zinc blende TeZn, B-for-Te substitution (BTe) / HSE06 / distance from the B atom to its nearest neighbour, Zn (charge +1) 2.21 Å / displacement of the B atom from the lattice site (charge +1) 0.79 Å / distance from the B atom to its nearest neighbour, Zn (charge 0) 2.08 Å / displacement of the B atom from the lattice site (charge 0) 0.60 Å